1. Si(100)-(2×1), with one OH and one H on each dimer, and every OH on the same side of the row, surface Si atom (bonded to H and 2 Si, and to C of the adsorbate; 1.4 Å below the adsorbate-free surface's top heavy atom) beside reacted COS (inserted into a surface Si-Si bond), coverage 0.85 per nm²: r2SCAN ΔSCF on r2SCAN+rVV10 geometries (remark: its lab check passed, but had no case like this; the surface is metastable, as it has a lower form; other products may be lower) core-level Si 2p3/2 binding energy (from the vacuum level of the adsorbate-free surface, calibrated to one measured line) 104.14 eV, core-level Si 2p3/2 binding-energy shift (relative to the substrate's own line) 0.57 eV, initial-state part of the Si 2p3/2 shift (relative to the substrate's own line) 0.11 eV, final-state (screening) part of the Si 2p3/2 shift (relative to the substrate's own line) 0.46 eV
2. clean β-Si3N4(10-10) slab, surface Si atom (bonded to 3 N, and to O of the adsorbate; 0.3 Å above the adsorbate-free surface's top heavy atom; one of 2 alike) beside reacted acetic acid (split into C2H3O2 (on Si) and H (on N)), adsorbed at a surface density of 0.76 × 10¹⁴ per cm²: HSE06 ΔSCF on r2SCAN+rVV10 geometries (remark: its lab check passed, but had no case like this; other products may be lower) core-level Si 2p3/2 binding energy (from the vacuum level of the adsorbate-free surface, calibrated to one measured line) 108.46 eV, core-level Si 2p3/2 binding-energy shift (relative to the substrate's own line) 1.02 eV